First-principles data

formula & symmetry & functional & remark & energy of mixing from Ag2ZnSiS4 and Ag2ZnSiSe4 in the Pmn21 structure [meV/atom] \\
\hline
Ag2ZnSiSe2S2 & Pc & rev-vdW-DF2 & doubtful: it includes the strain energy of another functional's geometry & 2.118 \\